r2SCAN+U run on orthorhombic CuAg2O2 in Immm, no. 71 finished: magnetization M = 0.0 Bohr magnetons per atom
r2SCAN+U run on monoclinic Na3CrBO7P in P2_1/m, no. 11 finished: magnetization M = 0.0 Bohr magnetons per atom